amorphous Si2N2O, one Ar atom, at one cell's bottleneck, in a ring of 6 Si, 2 N and 4 O atoms, centred 1.97 Å from the nearest atom of the undisturbed glass, closest contact Ar to N 2.38 Å
functional: r²SCAN+rVV10
remark: not checked against measurements; a learned potential made the glass
barrier to permeation (highest point of the easiest path through the glass, relative to the free gas): 3.77 eV
barrier to diffusion (highest point of the easiest path through the glass, relative to the lowest site): 4.09 eV
zero-point correction to the barrier to permeation: 0.04 eV

Si30C10O55H30 model of organosilicate glass (SiCOH) with a methyl-to-silicon ratio of 1:3, one NO molecule
functional: r²SCAN+rVV10
remark: not checked against measurements; the glass is a bond-switching model; the search can miss sites where the gas takes an electron or reacts; in some cells the gas only turns or shifts at the saddle, or the top is approximate, as no saddle converged, or the barrier is only a lower bound for its path
barrier to permeation (highest point of the easiest path through the glass, relative to the free gas, median over 5 cells): 0.25 eV
barrier to permeation with zero-point energy (highest point of the easiest path through the glass, relative to the free gas, median over 5 cells): 0.29 eV

vitreous Si3N4, one H2 molecule, at one cell's bottleneck, centred 1.38 Å from the nearest atom of the undisturbed glass, closest contact H to N 1.92 Å
functional: r²SCAN+rVV10
remark: not checked against measurements; a learned potential made the glass; for the intact gas, which may also react with the glass; the gas reacts beyond the saddle
barrier to permeation (highest point of the easiest path through the glass, relative to the free gas): 2.71 eV
barrier to diffusion (highest point of the easiest path through the glass, relative to the lowest site): 2.66 eV
zero-point correction to the barrier to permeation: 0.21 eV

Si42C10O64 model of amorphous silicon oxycarbide containing 9 at.% carbon and no hydrogen, one HF molecule, at one cell's bottleneck, in a ring of 9 Si and 9 O atoms, centred 2.42 Å from the nearest atom of the undisturbed glass, closest contact H to O 1.57 Å
functional: r²SCAN on r²SCAN+rVV10 geometries
remark: not checked against measurements; the glass is a bond-switching model; for the intact gas, which may also react with the glass
barrier to permeation (highest point of the easiest path through the glass, relative to the free gas): -0.08 eV
barrier to diffusion (highest point of the easiest path through the glass, relative to the lowest site): 0.39 eV

amorphous Si28B6P4O75 (BPSG, 3 B : 2 P : 14 Si), one N2 molecule, at one cell's bottleneck, in a ring of 4 Si, 1 B, 2 P and 7 O atoms, centred 1.9 Å from the nearest atom of the undisturbed glass, closest contact N to O 2.45 Å
functional: r²SCAN on r²SCAN+rVV10 geometries
remark: not checked against measurements; the glass is a bond-switching model
barrier to permeation (highest point of the easiest path through the glass, relative to the free gas): 1.69 eV
barrier to diffusion (highest point of the easiest path through the glass, relative to the lowest site): 1.76 eV

amorphous Si44N62H26 (a model of SiN:H at 20 at.% H concentration), one CO molecule, at one cell's bottleneck, centred 1.47 Å from the nearest atom of the undisturbed glass, closest contact C to H 1.99 Å
functional: r²SCAN+rVV10
remark: not checked against measurements; the glass is a bond-switching model; for the intact gas, which may also react with the glass; what the saddle joins is unconfirmed
barrier to permeation (highest point of the easiest path through the glass, relative to the free gas): 3.17 eV
barrier to diffusion (highest point of the easiest path through the glass, relative to the lowest site): 2.97 eV
zero-point correction to the barrier to permeation: 0.07 eV

organosilicate glass (SiCOH) with CH2 as a quarter of its bridges (modelled as Si32C16O48H32), one triplet O2 molecule, at one cell's bottleneck, centred 1.78 Å from the nearest atom of the undisturbed glass, closest contact O to H 2.22 Å
functional: r²SCAN on r²SCAN+rVV10 geometries
remark: not checked against measurements; the glass is a bond-switching model; the search can miss sites where the gas takes an electron or reacts
barrier to permeation (highest point of the easiest path through the glass, relative to the free gas): 0.23 eV
barrier to diffusion (highest point of the easiest path through the glass, relative to the lowest site): 0.32 eV

porous carbon-doped oxide (SiCOH) with a methyl-to-silicon ratio of 2:3 (Si27C18O45H54 supercell), one He atom, at one cell's bottleneck, centred 2.62 Å from the nearest atom of the undisturbed glass, closest contact He to H 2.72 Å
functional: r²SCAN+rVV10
remark: not checked against measurements; the glass is a bond-switching model
barrier to permeation (highest point of the easiest path through the glass, relative to the free gas): -0.02 eV
barrier to diffusion (highest point of the easiest path through the glass, relative to the lowest site): 0.01 eV
zero-point correction to the barrier to permeation: 0.01 eV

amorphous SiOCN with 11% H (modelled as Si40O40N18C10H14), one HF molecule, at one cell's bottleneck, centred 2.74 Å from the nearest atom of the undisturbed glass, closest contact H to O 2.33 Å
functional: rev-vdW-DF2 on r²SCAN+rVV10 geometries
remark: not checked against measurements; the glass is a bond-switching model; for the intact gas, which may also react with the glass
barrier to permeation (highest point of the easiest path through the glass, relative to the free gas): -0.25 eV
barrier to diffusion (highest point of the easiest path through the glass, relative to the lowest site): 0.34 eV

vitreous Si4O5N2, one N2 molecule, at one cell's bottleneck, in a ring of 6 Si, 3 N and 3 O atoms, centred 1.89 Å from the nearest atom of the undisturbed glass, closest contact N to O 2.50 Å
functional: PBE0-D3(BJ) on r²SCAN+rVV10 geometries
remark: not checked against measurements; a learned potential made the glass
barrier to permeation (highest point of the easiest path through the glass, relative to the free gas): 1.47 eV
barrier to diffusion (highest point of the easiest path through the glass, relative to the lowest site): 1.76 eV

vitreous Ta2O5, one Ar atom
functional: r²SCAN+rVV10
remark: not checked against measurements; a learned potential made the glass; in some cells one of the path's saddles is unconfirmed, so the barrier may be too low
barrier to permeation (highest point of the easiest path through the glass, relative to the free gas, median over 5 cells): 3.25 eV
barrier to permeation with zero-point energy (highest point of the easiest path through the glass, relative to the free gas, median over 5 cells): 3.28 eV
barrier to diffusion (highest point of the easiest path through the glass, relative to the lowest site, median over 5 cells): 3.08 eV
barrier to diffusion with zero-point energy (highest point of the easiest path through the glass, relative to the lowest site, median over 5 cells): 3.09 eV

amorphous SiO2 containing one OH for every six silicon atoms (simulated as Si36O75H6), one CH4 molecule, at one cell's bottleneck, in a ring of 10 Si and 10 O atoms, centred 0.72 Å from the nearest atom of the undisturbed glass, closest contact H to H 1.77 Å
functional: PBE0-D3(BJ) on r²SCAN+rVV10 geometries
remark: not checked against measurements; the glass is a bond-switching model
barrier to permeation (highest point of the easiest path through the glass, relative to the free gas): 2.16 eV
barrier to diffusion (highest point of the easiest path through the glass, relative to the lowest site): 2.49 eV

ordinary-density a-SiO2 constructed with a bond-switching algorithm, one N2 molecule, at one cell's bottleneck, in a ring of 7 Si and 7 O atoms, centred 2.32 Å from the nearest atom of the undisturbed glass, closest contact N to O 2.53 Å
functional: rev-vdW-DF2 on r²SCAN+rVV10 geometries
remark: the same calculation in r2SCAN+rVV10 missed its lab check on average over such films; the glass is a bond-switching model
barrier to permeation (highest point of the easiest path through the glass, relative to the free gas): 1.08 eV
barrier to diffusion (highest point of the easiest path through the glass, relative to the lowest site): 1.35 eV

hydrogenated amorphous silicon carbide (a-SiC:H, 42 at.% H, Si40C44H60 cell), one Xe atom, at one cell's bottleneck, in a ring of 14 Si and 11 C atoms, centred 1.14 Å from the nearest atom of the undisturbed glass, closest contact Xe to H 2.35 Å
functional: r²SCAN on r²SCAN+rVV10 geometries
remark: not checked against measurements; the glass is a bond-switching model
barrier to permeation (highest point of the easiest path through the glass, relative to the free gas): 4.85 eV
barrier to diffusion (highest point of the easiest path through the glass, relative to the lowest site): 3.29 eV

Si36N22C28H54 model of a-SiCN:H at 39 at% H, one HF molecule, at one cell's bottleneck, centred 2.38 Å from the nearest atom of the undisturbed glass, closest contact H to H 1.96 Å
functional: r²SCAN on r²SCAN+rVV10 geometries
remark: not checked against measurements; the glass is a bond-switching model; for the intact gas, which may also react with the glass; the barrier is only a lower bound for its path; the top is approximate, as no saddle converged
barrier to permeation (highest point of the easiest path through the glass, relative to the free gas): -0.16 eV
barrier to diffusion (highest point of the easiest path through the glass, relative to the lowest site): 0.51 eV

carbon-doped oxide (SiCOH) with one CH3 per Si (amorphous Si22C22O33H66 model), one HF molecule, at one cell's bottleneck, centred 1.59 Å from the nearest atom of the undisturbed glass, closest contact H to H 1.98 Å
functional: PBE0-D3(BJ) on r²SCAN+rVV10 geometries
remark: not checked against measurements; the glass is a bond-switching model
barrier to permeation (highest point of the easiest path through the glass, relative to the free gas): 0.06 eV
barrier to diffusion (highest point of the easiest path through the glass, relative to the lowest site): 0.50 eV